Calculated properties

Si on P's site in zinc-blende GaP (space group F-43m) (charge 0, spin 1/2, about Cs symmetry, nucleus: Ga with 3 P at 2.35 to 2.39 Å and 1 Si at 2.37 Å, 2.37 Å from the atom with the most spin, mean of 2 alike) was studied in r2SCAN on HSE06 geometries (remark: probably depends on the cell's size; sensitive to the k-mesh), where its atomic spin population (Voronoi partitioning) equals 0.013 electrons.
A substitutional Zn dopant in diamond (C) (total magnetic moment 3 μB for q = +1 and 2 μB for q = 0) was studied in r2SCAN + one-dimensional multiphonon theory with HSE06 coupling (remark: the spin is unsure; the carrier changes its orbital on the way; from an extrapolated curve; other routes probably dominate; such values missed their lab check badly, and real capture can be far faster), where its direct NMP hole capture cross section, 300 K, charge state 0 equals 7.9e-17 cm².
Within DFT (PBEsol), the band of the wag of NH2 bonded to Si (mixed with the bend of NH bonded to Hf and Si; motion of the slab's own bonds; the lower in wavenumber of 2 such; one mode per cell) at the reacting site after the step N-H* + HfCl4 → N-HfCl3* + HCl on NH$_{2}$/NH-terminated β-Si$_{3}$N$_{4}$(10-10) (4.5 NH$_{2}$ nm⁻², 4.5 NH nm⁻²) (1.3 nm² supercell) (remark: such values missed their lab check in r2SCAN+rVV10; the product may have lower forms) is found to have a harmonic vibrational wavenumber ν̃ of 738 1/cm.
Within HSE06 (relaxed in HSE06) + transition-state theory with r2SCAN prefactors, low-density amorphous InGaZnO$_{4}$ (5.24 g/cm³) with an O vacancy (sample #3, 168 atoms) (remark: a learned potential made the glass; not checked against measurements; corrected for the glass's own relaxation) is found to have an activation energy of the defect's diffusivity at charge +2, 100 to 400 °C of 1.61 eV and a lg(D$_{0}$ / cm² s⁻¹), charge state +2, Arrhenius fit over 100–400 °C of -0.1.
The reaction AsH3(g) → AsH2* + H* (dissociative adsorption; AsH2 goes to the Ga atom and H to the As atom) at two bonded surface atoms (bare Ga and bare As) on clean cation-polar (A) GaAs(111)-2×2 surface (surface cell area 1.66 nm²) was studied in r2SCAN+rVV10, where its new As-Ga bond length in the product equals 2.44 angstrom and its new H-As bond length in the product equals 1.51 angstrom.
Ga-site-doped GaSb (F-43m) with 5.5×10²⁰ Si atoms per cm³ (3.12% of that sublattice) (periodically arranged neutral impurities, cell dimensions from r2SCAN+rVV10 for the undoped crystal, no spin-orbit interaction) was studied in TASK on r2SCAN geometries (remark: not checked against measurements), where its Fermi level relative to the conduction band minimum in the rigid-band model of the undoped host with the same number of electrons equals 0.546 eV and its Fermi-level DOS of the undoped crystal in the rigid-band approximation (RBA) at the same electron density n equals 2.8e+21 per eV per cm³.
The reaction Sc* + 3 F* + 2 THF(g) → Sc vacancy + ScF3(THF)2(g) at a top Sc atom (originally bonded to 5 F) on five-coordinate site of ScF$_{3}$(100) (surface unit cell of 1.62 nm²) was studied in HSE06-D3(BJ)//r2SCAN+rVV10 (remark: not checked against measurements; includes a rearrangement of the surface; the vacancy's form may be peculiar to r2SCAN+rVV10), where its overall reaction energy, normalized per atom removed equals 3.48 eV.
the aqueous cleavage of the Si-Ge bond of SiH2(GeH3)-GeH3 (a cluster model of SiGe) by F⁻ (no further explicit waters, etchant at 1 mol/L, associative path) was studied in DLPNO-CCSD(T)/CBS//B3LYP-D4 plus ωB97M-V/SMD solvation (remark: this method missed its lab check; rough, as its top isn't a saddle; with so few waters the barrier may be far off; ωB97M-V's barriers for Ge and SiGe are far above those from measured etch rates), where its Δ‡G at 25 °C (greatest increase from the reactants or any preceding local minimum) equals 24.8 kJ mol⁻¹ and its log10 of the pseudo-first-order Eyring rate constant per bond in s⁻¹ at 25 °C and 1 mol/L etchant equals 8.5.